## Se on W's site in free-standing monolayer WSe2 (2H) under 2% biaxial compression
rev-vdW-DF2 results
remark: such values missed their lab check
transition level above valence band (+1/0): -0.05 eV
transition level below conduction band (+1/0): 1.59 eV
transition level relative to the vacuum level (+1/0): -5.28 eV
transition level above valence band (0/-1): 1.06 eV
transition level below conduction band (0/-1): 0.48 eV
transition level relative to the vacuum level (0/-1): -4.17 eV

## near-interface V_O, SiO2 on the polar faces of Al0.25Ga0.75N, 1.0 Å into the amorphous SiO2 from interface 1, the metal face, (0001), of Al0.25Ga0.75N against SiO2, total charge 0, reaction: the O vacancy + H2 → 2 H on its cations
RPBE results
remark: one path at one site in one model; not checked against measurements
energy of the transition state relative to the neutral site alone and H2 in the gas: 1.25 eV
energy of the final state relative to the neutral site alone and H2 in the gas: 0.01 eV

## V on Co(0001) in pseudomorphic registry
r²SCAN+rVV10 results
remark: this method missed its lab check on wetting
energy per atom to add monolayer 1 from the unstrained bulk metal (negative if it wets): 0.51 eV
energy per atom to add monolayer 2 from the unstrained bulk metal: 0.20 eV
energy per atom to add monolayer 3 from the unstrained bulk metal: 0.28 eV
change in surface energy from the first monolayer, against the bulk metal: 1.57 J/m²
binding energy per atom of the first monolayer against free atoms (positive if bound): 4.40 eV
energy per atom to bury the first monolayer under the substrate's top layer: -0.17 eV

## gas-phase dissociative electron attachment e⁻ + Ir(iPr-amd) → Ir⁻ + iPr-amd, iPr-amd: N,N'-diisopropylacetamidinato
B2GP-PLYP-D3(BJ)//ωB97X-D3(BJ) results
remark: not checked against measurements
thermochemical threshold energy at 0 K: 1.99 eV

## α-cristobalite SiO2(101) with 4.9 single silanols per nm², etch step (*O)2(*S)SiF + CH3F(g) → (*O)2SiF2 + *S(CH3) (CH3F breaking the Si-S back bond; S in place of one of the site's O neighbours), 1.63 nm² cell
transition-state theory on rev-vdW-DF2//r²SCAN+rVV10 results
remark: r2SCAN+rVV10 missed its lab check on barriers
log10 of the rate of crossing the barrier in s⁻¹ (from the gas at 1 Torr, per free site, 25 °C): -20.8
log10 of the rate of crossing the barrier in s⁻¹ (from the gas at 1 Torr, per free site, 250 °C): -11.2
log10 of the rate of crossing the barrier in s⁻¹ (from the gas at 1 Torr, per free site, 600 °C): -5.9
log10 of the rate constant of crossing the barrier in s⁻¹ (from the adsorbed state, 25 °C): -16.7
log10 of the rate constant of crossing the barrier in s⁻¹ (from the adsorbed state, 250 °C): -5.0
log10 of the rate constant of crossing the barrier in s⁻¹ (from the adsorbed state, 600 °C): 1.4

## an isolated pair of neutral Sr and Pb atoms, lowest electronic state found, head-on collision, by centre-of-mass energy
scalar-relativistic LDA results
remark: not checked against measurements
distance of closest approach (at 300 eV): 0.985 Å
distance of closest approach (at 1000 eV): 0.732 Å
distance of closest approach (at 3000 eV): 0.531 Å

## gas-phase dissociative ionization e⁻ + CuCl(C2Me2) → CuCl + MeC≡CMe⁺ + 2 e⁻, C2Me2: 2-butyne
ωB97M-V//ωB97X-D3(BJ) results
remark: not checked against measurements
thermochemical threshold energy at 0 K: 10.91 eV

## (-111) surface of β-ZrF4, reaction Zr(py)2* + 4 F* → Zr vacancy + ZrF4(py)2(g) (py = pyridine) at a top Zr atom (originally bonded to 6 F), 1.80 nm² cell
RPBE//r²SCAN+rVV10 results
remark: not checked against measurements; a state may be metastable
desorption energy of the etch product: -0.48 eV

## InGaZnO4 (amorphous), Zn atom (bonded to 4 O; 1.99 Å from the defect) at an O vacancy (charge +2; the missing O was bonded to 2 In and 1 Zn; nearest metals Zn at 2.0 Å, In at 2.1 Å, In at 2.3 Å, Zn at 2.7 Å and Zn at 3.1 Å)
HSE06 on r²SCAN geometries results
remark: such values missed their lab check; a learned potential made the glass
quadrupole coupling C_Q of ⁶⁷Zn: 25.6 MHz

## the reaction cod* + O* → cyclo[CH2CH2CHCHCH2CHCHCH]* + OH* on Rh(211), cod: 1,5-cyclooctadiene
optB88-vdW//rev-vdW-DF2 results
remark: the same calculation in rev-vdW-DF2 missed its lab check
activation barrier from the separately adsorbed reactants: 1.52 eV

## the gas-phase ligand exchange PtCl2(CO)2 + Zn(C2H5)2 → Pt(C2H5)Cl(CO)2 + Zn(C2H5)Cl
ωB97M-V//ωB97X-D3(BJ) results
remark: not checked against measurements
activation enthalpy at 298 K (from separated reactants, singlet path): 20.7 kJ/mol

## gaseous TiCl(NH2)2⁻, triplet, anion of: diamidochlorotitanium
PBE0-D3(BJ)//ωB97X-D3(BJ) results
remark: the singlet is spin-contaminated, so the true gap may differ much; a ground state's spin is unsure
electronic energy of the singlet relative to the triplet: 0.19 eV

## amorphous 4:1:1 indium-gallium-zinc oxide, O atom (bonded to 2 In and 1 Ga at 1.90 to 2.07 Å), defect-free, quenched sample 3
HSE06 on r²SCAN geometries results
remark: such values missed their lab check; a learned potential made the glass
quadrupole coupling C_Q of ¹⁷O: 5.19 MHz

## Si(111), with one Cl on each top Si atom, after adsorbing 5.2 Cl per nm², reaction 1/2 Cl2(g) → Cl(surface), 1.15 nm² cell
RPA@PBEsol//r²SCAN+rVV10 results
remark: r2SCAN+rVV10 missed its lab check on metals; a rebuilt layer, which a real surface needn't reach
mean reaction energy (from zero up to this coverage): -0.97 eV

## Au in Fm-3m, Os on Au's site at the top of the slip by 1/6[11-2] on (111)
r2SCAN meta-GGA results
Bader charge of Os (on the site nearest the fault plane): 0.34 e
distance from Os to its nearest atom (on the site nearest the fault plane): 2.799 Å
Bader charge of Os (far from the fault): 0.31 e
distance from Os to its nearest atom (far from the fault): 2.864 Å
relaxation volume (far from the fault): -3.3 Å³

## the reaction CH3C* → CH3* + C* on Si-terminated tetragonal WSi2(112)
optB88-vdW//rev-vdW-DF2 results
remark: the same calculation in rev-vdW-DF2 missed its lab check
activation barrier from the adsorbed reactant: 2.30 eV